Computed values

GdSI in Pmmn
functional: r²SCAN+rVV10
rms atomic displacement of gadolinium per Cartesian direction at 0 K: 0.037 Å
rms atomic displacement of sulfur per Cartesian direction at 0 K: 0.052 Å
rms atomic displacement of iodine per Cartesian direction at 0 K: 0.051 Å

In3GaSb4 in P-43m
functional: r²SCAN+rVV10
rms atomic displacement of indium per Cartesian direction at 0 K: 0.043 Å
rms atomic displacement of gallium per Cartesian direction at 0 K: 0.047 Å
rms atomic displacement of antimony per Cartesian direction at 0 K: 0.040 Å

spinel Y2CaS4
functional: r²SCAN+rVV10
rms atomic displacement of calcium per Cartesian direction at 0 K: 0.054 Å
rms atomic displacement of yttrium per Cartesian direction at 0 K: 0.043 Å
rms atomic displacement of sulfur per Cartesian direction at 0 K: 0.054 Å

YbAuIn in P-62m
functional: r2SCAN meta-GGA
rms atomic displacement of ytterbium per Cartesian direction at 0 K: 0.037 Å
rms atomic displacement of gold per Cartesian direction at 0 K: 0.036 Å
rms atomic displacement of indium per Cartesian direction at 0 K: 0.040 Å